Calculated properties

Compound, Method, Formation energy from the elements [eV/atom]
K4Si23 clathrate, BEEF-vdW, 0.01